First-principles data

* neutral aqueous hydrolysis of Si(OH)2F–OSiH3 (a cluster mimicking SiO2) at the Si–O bond, no further explicit solvent waters, etchant at 1 M, associative pathway: PBE0-D3(BJ)/SMD//B3LYP-D4 (remark: this method missed its lab check) overall free-energy barrier ΔG‡ (25 °C, largest climb from the reactants or any earlier minimum) 121.8 kJ mol⁻¹, log10(k_Eyring/s⁻¹) per bond at 25 °C in pure water -8.5
* Cl in place of Mo at the MoSi2(110) (tetragonal) / TaN(0001) (WC-type, N-terminated) coincidence interface, 1 solute per 0.71 nm², 4:9 surface unit cell match, twist angle 0.1°, TaN strain 2.8% and 2.5%: GGA-PBEsol (remark: the same calculation in r2SCAN missed its lab check; an idealized interface, with no sites tried inside the TaN; may depend strongly on the coverage; the fracture surfaces are metastable) Rice-Wang change in work of separation per solute atom, solute on the TaN fracture surface (negative if embrittling) -5.73 eV
* layered hexagonal (held flat) Al0.75Sc0.25N with As on 4.17% of the anion sites, stress-free, one quasi-random Al36Sc12N46As2 cell: HSE06 on r2SCAN+rVV10 geometries (remark: not checked against measurements) ΔE relative to wurtzite 206.1 meV per formula unit
* gas-phase dissociation V(O)Et3⁺ (rearranged) → VEt3⁺ (rearranged) + O: ωB97M-V//ωB97X-D3(BJ) (remark: not checked against measurements) dissociation energy at 0 K 6.34 eV